Computed values

[r²SCAN] PdGeS (No. 29): Pd-projected ⟨ωph⟩ = 169 cm-1, Ge-projected ⟨ωph⟩ = 187 cm-1, S-projected ⟨ωph⟩ = 284 cm-1
[r²SCAN] ZnGaAlSe4 (I-4): Zn-projected ⟨ωph⟩ = 146 cm-1, Ga-projected ⟨ωph⟩ = 175 cm-1, Al-projected ⟨ωph⟩ = 309 cm-1, Se-projected ⟨ωph⟩ = 153 cm-1
[r²SCAN] SrCrTeO₆ (No. 163): Sr-projected ⟨ωph⟩ = 124 cm-1, Cr-projected ⟨ωph⟩ = 338 cm-1, Te-projected ⟨ωph⟩ = 245 cm-1, O-projected ⟨ωph⟩ = 459 cm-1
[r2SCAN+rVV10] Ba₂ScGaS₅ (No. 36): Ba-projected ⟨ωph⟩ = 93 cm-1, Sc-projected ⟨ωph⟩ = 207 cm-1, Ga-projected ⟨ωph⟩ = 173 cm-1, S-projected ⟨ωph⟩ = 226 cm-1
[r²SCAN] HgF2 (Fm-3m): Hg-projected ⟨ωph⟩ = 90 cm-1, F-projected ⟨ωph⟩ = 232 cm-1
[r2SCAN+U] rutile cobaltous fluoride: Co-projected ⟨ωph⟩ = 221 cm-1, F-projected ⟨ωph⟩ = 294 cm-1
[r²SCAN] Mg₂HfZrN₄ (No. 10): Mg-projected ⟨ωph⟩ = 284 cm-1, Hf-projected ⟨ωph⟩ = 152 cm-1, Zr-projected ⟨ωph⟩ = 220 cm-1, N-projected ⟨ωph⟩ = 496 cm-1
[r2SCAN+rVV10] Cs₃BAs₂ (No. 15): Cs-projected ⟨ωph⟩ = 54 cm-1, B-projected ⟨ωph⟩ = 531 cm-1, As-projected ⟨ωph⟩ = 119 cm-1